[HSE] ZnHfN2 in P3m1, No. 156 (remark: without LO-TO splitting): top optical phonon = 712 cm⁻¹
[GGA-PBEsol] Al6BAs7 in R3m, No. 160 (remark: doubtful: two programs disagree under PBEsol): mean lattice thermal conductivity at 300 K = 19.83 W/(m K), lattice thermal conductivity along the c axis at 300 K = 18.09 W/(m K), mean lattice thermal conductivity at 300 K with a single isotope of each element = 19.85 W/(m K)
[AM05+SOC] CsCl-type AuMg, biaxially strained by +2.25% in the (001) plane: calculated band gap = 0.00 eV
[HSE06+D3(BJ)] Zr3S5Te in P3m1, No. 156, +1.5% uniaxial deformation along [11-20]: calculated band gap = 0.00 eV